{"formula": "Zr6Fe5Co", "sg": "Immm, no. 71", "xc": "r2SCAN", "net magnetic moment μ [μB per atom]": 0.0}
{"formula": "SrCuBi2", "sg": "I4/mmm, no. 139", "xc": "r²SCAN+rVV10", "ratio of absorption cross-section to particle volume for a small sphere suspended in water at wavelengths of 400 to 700 nm [μm²/μm³]": 21, "ratio of absorption cross-section to particle volume for a small sphere suspended in water at wavelengths of 700 to 1350 nm [μm²/μm³]": 6.2}
{"formula": "MgCrN2", "sg": "P63/mmc, no. 194", "xc": "r2SCAN", "rate of change of the band gap with pressure [meV/GPa]": -11.8, "computed derivative of the band gap with respect to ln V [eV]": 2.47, "computed aV (lowest direct gap) [eV]": 0.70, "d(log moment)/d(log volume)": 5.74, "bulk modulus of elasticity [GPa]": 210}
{"formula": "Zr2Fe3Ni", "sg": "R-3m", "xc": "r2SCAN", "incompressibility [GPa]": 143}
{"formula": "LaTaSn", "sg": "P4/nmm, no. 129", "xc": "r2SCAN", "total DOS at the Fermi energy calculated with SOC [per eV per atom]": 0.40}
{"formula": "Ti2NiPt", "sg": "Pmmn, no. 59", "xc": "r2SCAN", "dNN(Ti–Ni) [Å]": 2.45, "dNN(Ti–Pt) [Å]": 2.61}
{"formula": "FePd6Ga", "sg": "P4/mmm", "xc": "r2SCAN", "electron occupation of the 3d subshell per iron atom": 6.3, "occupied Fe 3d band center relative to the Fermi level [eV]": -4.08, "electron occupation of the 4d subshell per palladium atom": 9.3, "occupied Pd 4d band center relative to the Fermi level [eV]": -2.84, "electron occupation of the 4s subshell per gallium atom": 1.2, "occupied Ga 4s band center relative to the Fermi level [eV]": -6.53}
{"formula": "Ca3Cu7Ge4", "sg": "Imm2, no. 44", "xc": "r2SCAN", "mean Ca Bader volume [Å^3]": 12.9, "mean Cu Bader volume [Å^3]": 15.6, "mean Ge Bader volume [Å^3]": 21.1}
{"formula": "IrPd2Zn4", "sg": "I4/mmm, no. 139", "xc": "r2SCAN", "ratio of absorption cross-section to particle volume for a small sphere suspended in water at wavelengths of 400 to 700 nm [μm²/μm³]": 19, "ratio of absorption cross-section to particle volume for a small sphere suspended in water at wavelengths of 700 to 1350 nm [μm²/μm³]": 6.5}
{"formula": "HfVRh6", "sg": "P4/mmm", "xc": "r2SCAN", "width of the hyperbolic region [eV]": 0.00, "average interband ε₂ between 800 and 2500 nm": 56}
{"formula": "ZrTi2Ag", "sg": "P4/mmm, no. 123", "xc": "r2SCAN", "net magnetic moment μ [μB per atom]": 0.0}
{"formula": "Mg3Ga8Al3", "sg": "Immm", "xc": "r2SCAN", "intraband plasma frequency [eV]": 6.68, "rms band velocity at the Fermi level [×10⁵ m/s]": 9.44, "ρ0λ product [×10⁻¹⁶ Ω m²]": 11.2, "ħω_p,min [eV]": 6.31, "ħω_p (max) [eV]": 7.06, "ρ0λ along the best axis [×10⁻¹⁶ Ω m²]": 10.2}